CsHS (space group P4mm) was studied in time-dependent LDA, where its main peak of electron energy loss by TDDFT equals 21.1 eV.
tetragonal Y2ScRu2 (space group P4/mbm) was studied in a learned potential, which relaxed it where DFT didn't, where its volume, as a learned potential alone relaxes it equals 21.45 Å³ per atom, its formation energy, as a learned potential alone relaxes it equals -0.292 eV per atom and its energy above rivals, as a learned potential alone relaxes it equals 113 meV per atom.
Within PBEsol, quasi-harmonic to first order, monoclinic Y3Rh2B14 (space group P2/m) is found to have a mean linear thermal expansion at 300 K by PBEsol of 6.8 10⁻⁶/K, a mean linear thermal expansion from 300 to 1000 K by PBEsol of 8.5 10⁻⁶/K, a mean Grüneisen parameter at 300 K by PBEsol of 1.49 and a thermal pressure coefficient at 300 K by PBEsol of 3.96 MPa/K.
Within PBEsol, rhombohedral Ni3CdBiS2 (space group R-3m) is found to have an energy of formation of -0.37 eV/atom.
Within r²SCAN, hexagonal KInCl3F (space group P-6) is found to have a calculated band gap of 4.55 eV.
trigonal ordered Ba0.5Sr1.5Pt (space group P-3m1) was studied in r²SCAN, from the optical spectrum, where its plasma energy of the free electrons equals 2.24 eV.
tetragonal La2CuSb2 (space group P-4m2) was studied in isotropic Eliashberg theory in PBEsol, where its superconducting temperature by isotropic Eliashberg theory equals 0.0 K.
monoclinic Hg2SnCl6 (space group C2/m) was studied in HSE06, where its calculated least direct gap equals 3.46 eV.
Within r²SCAN, tetragonal NaGaO2 (space group I-42d) is found to have a largest coupling of a longitudinal thickness vibration of 9.4 %, a largest longitudinal piezoelectric strain coefficient of 16.9 pC/N, a largest longitudinal piezoelectric stress coefficient of 0.96 C/m², a largest transverse coefficient e31,f of a clamped film of 1.56 C/m², a largest longitudinal piezoelectric voltage coefficient of 190.8 mV m/N and a largest harvesting figure e31,f²/ε of 30.3 GPa.
Within PBEsol, orthorhombic KOCN (space group Pnma) is found to have a density of 1.72 g/cm³.
Within r²SCAN, tetragonal Cs2BrClF2 (space group P4/mmm) is found to have a volume of 29.4 Å³/atom.
Within r²SCAN, Mg2PCl (space group R-3m) is found to have a volume of 20.3 Å³/atom.